Simulation summary

r²SCAN gives CdHg3STe3 [Amm2] a formation energy of -0.29 eV atom⁻¹.

HSE06 gives trigonal Al₃As₂Bi₂Ga [P3m1, no. 156] (lattice fixed to that of GaAl₃As₂Sb₂) a density of states N(E) averaged over approximately E_F ± 0.2 eV of 0.021 states/eV per atom.

mBEEF predicts that tetragonal CGePb₂ [I4̄2d, no. 122] has a density of states N(E) averaged over approximately E_F ± 0.2 eV of 0.107 states/eV per atom.

PET-OMat-S (machine-learned potential) gives orthorhombic AlAs₆Ga₅ [C222, no. 21] a shear modulus (VRH average) of 39.11 GPa, a Hill-averaged Young's modulus of 96.51 GPa, a Poisson's ratio from the Hill-averaged bulk and shear moduli of 0.234, a hardness (Vickers, empirical estimate) of 5.906 GPa, a polycrystalline longitudinal elastic wave velocity v_l of 4.842 km s⁻¹ and a polycrystalline shear wave velocity of 2.854 km s⁻¹.

r²SCAN gives MgScB4 [Pmma] (2 + 2 superlattice) a bulk resistivity at room temperature of 11.4 micro-ohm cm.

PBEsol predicts that YSi [Cmcm] (on the lattice of LuSi) has a density of states N(E) averaged over approximately E_F ± 0.2 eV of 0.532 states/eV per atom and a ⟨v_F⟩ of 4.154 10⁵ m/s.

PBEsol predicts that triclinic AgGeP₃Si [P1, no. 1] has an average volume per atom of 19.8 Å³/atom.

SevenNet-0 (machine-learned potential) gives orthorhombic BeO₂Rb₂ [Ibam, no. 72] an average volume per atom of 17.7 Å³/atom.

GW (G₀W₀@HSE06) predicts that orthorhombic BiIn₂S₆Sb [Pmn2₁, no. 31] ((100) in-plane biaxial strain of +1.5%, no out-of-plane cell relaxation) has a calculated E_gap of 2.65 eV.

MS-PBEl predicts that tetragonal GaPdV₂ [P4/mmm, no. 123] has an average volume per atom of 13.8 Å³/atom.

PBEsol predicts that half-Heusler GeNiZr (-1.5% (001) biaxial strain) has an average volume per atom of 16.1 Å³/atom.

PBEsol gives cubic GeV₇ [Pm3̄, no. 200] a cell length a of 4.706 Å, a mass per unit volume of 6.837 g/cm^3 and an avg. NN distance r_NN of 2.379 Å.

r²SCAN gives orthorhombic OS₈W₃ [Cmmm, no. 65] (at 8 GPa) (remark: without LO-TO splitting) a highest Γ-point phonon frequency of 593 cm^-1.

r2SCAN+D3(BJ) gives rhombohedral CsO₈RbSe₂Sr [R3m, no. 160] a softest optical mode frequency at q = 0 (negative if unstable) of -54.45 cm^-1, a mean electronic dielectric constant ε_∞ of 2.735, a mean long-wavelength refractive index of 1.654 and a birefringence (n_e − n_o) of -0.012.

LDA (VWN) predicts that cubic AlC₂GaTi₆ [Fm3̄m, no. 225] (remark: doubtful: it includes the strain energy of another functional's geometry) has a formation energy referenced to the Pm3̄m phases of Ti₃AlC and Ti₃GaC of 0.702 meV/atom.

MACE-MPA-0 (machine-learned potential) predicts that TiAl2 [Cmmm] (+6.75% shear strain between [100] and [001]) has a softest optical mode frequency at q = 0 (negative if unstable) of 192.6 cm^-1.

BEEF-vdW gives trigonal Bi₂Cd₂Sr [P3̄m1, no. 164] a B_0 of 29 GPa.

MACE-MPA-0 (machine-learned potential) gives monoclinic CrNbO₆Sr₂ [C2/m, no. 12] (at 2 GPa) (remark: not the ground state; without LO-TO splitting) a highest Γ-point phonon frequency of 803 cm^-1.

HSE06 predicts that Co2Zn2Ge [P-3m1] (-1.6% uniaxial strain along [11-20]) has a density of states N(E) averaged over approximately E_F ± 0.2 eV of 0.376 states/eV per atom, a strain energy E_s of 1.979 meV/atom and a uniaxial stress (+ tensile, − compressive) of -2.806 GPa.

LDA predicts that monoclinic B₃Ta [C2/m, no. 12] (lattice fixed to that of VB₃) has a density of states N(E) averaged over approximately E_F ± 0.2 eV of 0.090 states/eV per atom.

HSE06 gives monoclinic Ag₂GeHgSe₃Te [Cm, no. 8] (at 4 GPa) an average volume per atom of 25.7 Å³/atom.

PBEsol predicts that tetragonal Cu₂O₂ScTe₂Y [P4mm, no. 99] (lattice fixed to that of YScCu₂O₂Se₂) has an ε_s of 18.6.

PBEsol gives cubic Cd₃O₄Zn [P4̄3m, no. 215] (-1% (110) biaxial strain) an average volume per atom of 14.8 Å³/atom.

LDA gives monoclinic K₂S₄ZnZr [P2/m, no. 10] a CBM effective mass of 0.44 m₀.

PBEsol predicts that monoclinic Cd₃SSe₃TeZn₂ [Cm, no. 8] has a softest optical mode frequency at q = 0 (negative if unstable) of 31.16 cm^-1.

r²SCAN gives tetragonal FrGaO₂ [I4̄2d, no. 122] (lattice fixed to that of FrInO₂) (remark: doubtful; without LO-TO splitting) a highest Γ-point phonon frequency of 682 cm^-1.

LDA predicts that orthorhombic HgS₂Zn [Pmc2₁, no. 26] has a formation energy of -0.60 eV atom⁻¹.

rVV10 gives monoclinic Mo₂S₄Te₂W [Cm, no. 8] a minimum first-shell coordination distance d_min of S of 2.417 Å and a largest S–ligand distance in the first coordination shell of 2.459 Å.

rev-vdW-DF2 predicts that orthorhombic GeMg₂Mn₂Si [Imma, no. 74] (remark: not the ground state) has a formation energy of -0.22 eV atom⁻¹.

PBEsol gives Ti3FeAl4 [P4/mmm] an average volume per atom of 14.7 Å³/atom.

mBEEF gives GeSiO4 [I-4] a formation energy of -2.49 eV atom⁻¹.

PBEsol predicts that rhombohedral NaRhSe₂ [R3̄m, no. 166] has a direction-averaged hole mass m_h (harmonic mean) of 1.494 m₀, a shear modulus (VRH average) of 27.87 GPa, a Hill-averaged Young's modulus of 72.02 GPa, an elastic tensor component C11 of 130.3 GPa and an elastic tensor component C12 of 45.11 GPa.